Computed values

r²SCAN predicts that PuO(CO3) in P63/mmc, hexagonal has a net spin moment of 0.00 μ_B/atom.
r²SCAN predicts that Ra2AmSbO6 in R-3m, rhombohedral has a net spin moment of 0.60 μ_B/atom.
r²SCAN gives BaNpNbO6 in P-31c, trigonal a net spin moment of 0.22 μ_B/atom.
r2SCAN+rVV10 predicts that Ba3FeUS6 in R-3c, rhombohedral has a net spin moment of 0.00 μ_B/atom.
r2SCAN+rVV10 predicts that ordered Rb0.5Li0.5NpTe2 in Cmcm, orthorhombic has a net spin moment of 0.00 μ_B/atom.
r²SCAN predicts that BaMg3Ni in Pm-3m, cubic has a net spin moment of 0.07 μ_B/atom.
r2SCAN+U gives CsLiUCl6 in P312 a net spin moment of 0.22 μ_B/atom.
r²SCAN predicts that CrTi2S4 in C2/m has a net spin moment of 0.00 μ_B/atom.